Calculated properties

r2SCAN+rVV10//rev-vdW-DF2 run on the reaction SiH2SiH* → SiH2* + SiH* on Co/Si-terminated CoSi2(110) (remark: the same calculation in rev-vdW-DF2 missed its lab check; the barrier may be far too high, as the path may not begin at the reactant's lowest pose; no saddle, as the path falls straight to the products) finished: Ea along the proposed path (from the adsorbed reactant) = 0.86 eV
r2SCAN+rVV10 on rev-vdW-DF2 geometries run on pristine (111) facet of Rh, ordered monolayer of the phosphonic acid C4H11O3P (R-PO(OH)2 → RPO3H* + ½ H2, R = butyl), 3.22 molecules/nm², 1 per cell (remark: this kind of calculation missed its lab check; such changes were mostly too negative) finished: work function difference (coated minus uncoated) = -1.30 eV
LAK on r2SCAN geometries run on Ce-substituted InGaZnO4 (R3m, 11.1% of the In sublattice, 1.4×10²¹ cm⁻³), crystalline, separate Ga and Zn layers, periodic dopants (q = 0), undoped r2SCAN cell, w/o SOC (remark: not checked against measurements; dopant states pin the Fermi level, so the carrier count is an estimate) finished: root-mean-square matrix element for electron scattering by dopants, multiplied by the cell volume, at wavevector transfer 0.73 Å⁻¹ and 1.51 eV from the band edge = 29 eV Å³
r2SCAN + T-matrix run on α-Ga2O3, Al_i, charge state +3 (remark: not checked against measurements; the defect's scattering is probably a little low; a charged defect's resonance can depend on the cell's size) finished: ν_res, lowest resonant scattering frequency of phonons, sharp or broad, from phase shifts = 3.2 THz
RPBE ΔSCF on r2SCAN+rVV10 geometries run on W(110)-(2×1)-O (θ = 1/2, 3-fold hollow sites), Mo atom (in ClMoO2; bonded to 2 O and Cl, and to O and W of the surface) of the adsorbed product of the step MoO2Cl2 → MoO2Cl* + Cl*, at a coverage of 0.88/nm² (remark: not checked against measurements; the product may have lower forms; less sure for a transition metal in a compound) finished: Mo 3d5/2 CLS (reference: Mo bonded to 2 O and 2 Cl in MoO2Cl2 gas, adsorbate-free surface WF added) = -4.94 eV
harmonic transition-state theory on r2SCAN+rVV10//rev-vdW-DF2 run on Hf(NH3)Br3*-to-Hf(HBr)(NH2)Br2* step over the Hf/N-terminated HfN(100) facet (remark: the same calculation in rev-vdW-DF2 missed its lab check on barriers) finished: log10(k1/s⁻¹), forward step, T = 200 °C = -3.9, log10(k1/s⁻¹), forward step, T = 300 °C = -1.0, log10(k1/s⁻¹), forward step, T = 400 °C = 1.1
r2SCAN on HSE06 geometries run on wurtzite GaN in P6_3mc, V_Ga–S_N center, charge -1, spin 1/2, about C1 symmetry, nucleus: N with 3 Ga at 1.93 to 1.94 Å, with the most spin finished: quadrupolar coupling constant CQ for nitrogen-14 = 3.80 MHz, local spin population from Voronoi analysis = 0.815 electrons
r2SCAN+rVV10 run on a-GeSe2, reaction Se-Se + H2 → Se-H + H-Se of one molecule with one Se-Se bond, at one 2.41 Å bond picked for a low transition state, with the attacked Se bonded to 1 Ge and 1 Se, and the leaving Se to 1 Se and 1 Ge at an angle of 96° to the bond, with the molecule beside it, before it reacts (remark: a learned potential made the glass) finished: Se–Se distance between the attacked center and the leaving atom = 2.41 Å, Se···H separation of the attacked centre and the guest molecule's attacking atom = 2.71 Å, internuclear distance r between the attacking and transferred H atoms of the molecule = 0.74 Å, Se(leaving)–H(transferred) distance = 3.17 Å
r2SCAN run on periclase (MgO), Mn_Mg, total spin moment of 4 μB in the +1 charge state and 5 μB in the 0 charge state finished: mass-weighted displacement ΔQ between charge states +1 and 0 = 1.57 amu^½ Å, largest atom displacement on changing charge state, +1/0 = 0.17 Å
a mean-field microkinetic model on RPBE//rev-vdW-DF2 (worse than guessing on published processes) run on thermal ALD of Ru on Ru(10-15) from Ru(acac)3, then O3, doses: 10 Pa for 2 s then 100 Pa for 10 s, with 5 s purges, acac: acetylacetonate (remark: this model missed its lab check; every site acts as a step edge in the model; the precursor already loosens a ligand as it lands; the model has no sink for the precursor's carbon, so any that stays limits growth; saturation is unsure, as dense layers rebuild the surface; self-limited growth) finished: net Ru GPC at 200 °C = 1.3 atoms/nm²
BEEF-vdW on rev-vdW-DF2 geometries run on pristine (100) facet of Cu, ordered monolayer of the alcohol C8H18O (R-OH → RO* + ½ H2, R = octyl), 4.51 molecules/nm², 2 per cell (remark: not checked against measurements) finished: per-molecule reaction energy ΔEr (from the uncoated surface and gaseous reactant, ΔEr < 0 favorable) = -0.65 eV, bare-surface work function Φ0 = 4.73 eV
HISS run on low quartz (O2Si), H_i–F_O center, total spin moment of 1 μB in the +1 charge state and 0 μB in the 0 charge state (remark: one charge is never the lowest (negative U)) finished: mass-weighted displacement ΔQ between charge states +1 and 0 = 5.58 amu^½ Å, largest atom displacement on changing charge state, +1/0 = 0.78 Å